Calculated properties

With r²SCAN, we obtain for an In atom (with a share of the trapped electrons; neighbours O at 2.18, 2.19, 2.30, 2.30 and 2.32 Å; nearest metal Ga at 3.15 Å; 3.68 Å from the defect) at interstitial H (charge -1; as a hydroxyl; nearest metals Ga at 2.4 Å, In at 2.5 Å, In at 2.8 Å, In at 3.2 Å and Zn at 3.3 Å) in amorphous InGaZnO<sub>4</sub> cooled from the melt at 3 K/ps (remark: such values missed their lab check, which had only other elements; a learned potential made the glass; it may ionize in a larger cell; metals trap two of the electrons, and in HSE06 such forms are almost never as stable as charge +1; includes a lasting rearrangement of the glass) a quadrupole coupling C_Q of ¹¹⁵In of 111 MHz and a field-gradient asymmetry η of 0.15.